Crystal & Space group & Case & Functional & Remark & Result \\
\hline
L12 Ag$_{3}$Mg & - & - & RPBE + Boltzmann transport & the same calculation in r2SCAN missed its lab check & phonon contribution to the electrical resistivity at 295 K 3.27 μΩ-cm; phonon contribution to the electrical resistivity at 373 K 4.18 μΩ-cm; phonon contribution to the electrical resistivity at 673 K 7.63 μΩ-cm \\
B2 RhY & Pm$\bar{3}$m, cubic & - & PBEsol + Boltzmann transport with electron-phonon scattering & the same calculation in r2SCAN missed its lab check; may not be converged & phonon contribution to the electrical resistivity at 295 K 6.64 μΩ-cm; electron mean free path λ at 295 K, from the ρλ product and the phonon-limited resistivity 22.0 nm \\
osmium monosilicide & Pm$\bar{3}$m, cubic & - & RPBE + Boltzmann transport & the same calculation in r2SCAN missed its lab check & phonon contribution to the electrical resistivity at 295 K 4.90 μΩ-cm; phonon contribution to the electrical resistivity at 373 K 6.28 μΩ-cm; phonon contribution to the electrical resistivity at 673 K 11.5 μΩ-cm \\
Mo-Ir compound MoIr$_{3}$ & P6$_{3}$/mmc, hexagonal & - & r²SCAN + Boltzmann transport & this method missed its lab check & electrical resistivity due to phonon scattering at 295 K, current along a 14.9 μΩ-cm; phonon-limited electrical resistivity along c at 295 K 14.3 μΩ-cm; direction-averaged phonon-limited resistivity at 295 K 14.7 μΩ-cm \\
D8m pentatungsten trisilicide & - & - & r²SCAN + Boltzmann transport & this method missed its lab check; the mean free path is too short for Boltzmann transport to be reliable & electrical resistivity due to phonon scattering at 295 K, current along a 44.8 μΩ-cm; phonon-limited electrical resistivity along c at 295 K 54.2 μΩ-cm; direction-averaged phonon-limited resistivity at 295 K 47.5 μΩ-cm \\
epsilon1-Cu3Ge & Pmmn & with the a axis shorter than b & r²SCAN + Boltzmann transport & this method missed its lab check & electrical resistivity due to phonon scattering at 295 K, current along a 6.16 μΩ-cm; electron-phonon resistivity at 295 K along [010] 7.48 μΩ-cm; phonon-limited electrical resistivity along c at 295 K 9.19 μΩ-cm; direction-averaged phonon-limited resistivity at 295 K 7.41 μΩ-cm \\
face-centered cubic elemental lithium & - & - & RPBE + Boltzmann transport & - & phonon contribution to the electrical resistivity at 295 K 9.08 μΩ-cm; phonon contribution to the electrical resistivity at 373 K 11.7 μΩ-cm; phonon contribution to the electrical resistivity at 673 K 21.1 μΩ-cm \\
D019 ZrNi3 & P63/mmc & - & r²SCAN + Boltzmann transport with electron-phonon scattering & this method missed its lab check & electrical resistivity due to phonon scattering at 295 K, current along a 24.4 μΩ-cm; phonon-limited electrical resistivity along c at 295 K 15.2 μΩ-cm; phonon-limited electrical resistivity at 295 K from the direction-averaged conductivity 20.3 μΩ-cm; electron mean free path λ at 295 K, from the ρλ product and the phonon-limited resistivity 17.4 nm \\